compound; space group; case; theory; result
Cs2Al2P2S; C2/m; -; PBEsol; mean atomic volume 27.1 Å3/atom
calcium cobalt manganese germanide (CaCoMnGe2); I-4m2; (001) biaxial strain, ε = +0.5%; r2SCAN; lowest zone-centre optic mode frequency (negative when imaginary) -295.0 cm-1